Computed values

| crystal | symmetry | case | functional | remark | result | measured |
|---|---|---|---|---|---|---|
| hcp Ba(10-10) | - | film thickness 3.8 Å | HSE06 hybrid DFT | - | work function 2.37 eV | Ba (Im-3m): work function = 2.39 eV (contact potential) |
| Y6Bi5Te | C2/m | (010) surface, 6.6 Å film | r2SCAN meta-GGA | - | surface energy 1.12 J/m² | - |
| Au3Ag2In3 | C2/m | Pb substituting for In (next to 4 Ag and 6 Au), 1 in 9 | r²SCAN+SOC | - | density of states within about 0.4 eV of the Fermi level 0.295 states/eV per atom | - |
| orthorhombic Ni2 Sc1 Y1 Zn1(100) | Imm2 | film thickness 10.3 Å | HSE06 hybrid DFT | doubtful: it includes the strain energy of another functional's geometry | surface energy 1.49 J/m² | - |
| Au4In | I4/m | - | GGA-PBEsol | - | bulk modulus 148 GPa | - |
| trigonal Al2 Eu1 Ge2(11-20) | P-3m1 | film thickness 8.4 Å | rVV10+U+SOC | - | net moment 1.39 μB per atom | - |
| tetragonal K1 La1 Na1 Nb1 O5(100) | P4/nmm | film thickness 5.8 Å | r²SCAN+rVV10 | - | electron affinity 1.99 eV | - |
| tetragonal Cu6 Ge1 Se8 Ti1 | I-4m2 | I atom occupying a Se lattice site (ISe) (next to 3 Cu and 1 Ti), 1 out of 16 | DFT-LDA | doubtful: it includes the strain energy of another functional's geometry | substitution energy -0.71 eV | - |